Computed values

formula, symmetry, functional, remark, ω_max(Γ) [cm⁻¹]
trigonal AlB3P2As2, "P3m1, No. 156", MACE-MPA-0 (machine-learned potential), doubtful: it relaxed to a cell whose proportions differ from the given one's by over 8%; without LO-TO splitting, 520
tetragonal Pt3AuZn2, "P4/mmm, No. 123", DFT-PBEsol, without LO-TO splitting, 222
tetragonal Pt4Pd4Bi, "I4/mmm, No. 139", PET-MAD-S 1.6 (machine-learned potential), without LO-TO splitting, 174
SrIrRh2Ga4, R-3m, PET-MAD-S 1.6 (machine-learned potential), without LO-TO splitting, 219
hexagonal CaPtSn, "P-62m, No. 189", DFT-PBEsol, without LO-TO splitting, 214
MgScPtAu, F-43m, DFT-PBEsol, without LO-TO splitting, 272
hexagonal Zr3Ir2AuAl3, "P-62m, No. 189", PET-MAD-S 1.6 (machine-learned potential), without LO-TO splitting, 319
tetragonal Zr4PtAg, "P4/mmm, No. 123", DFT-PBEsol, without LO-TO splitting, 228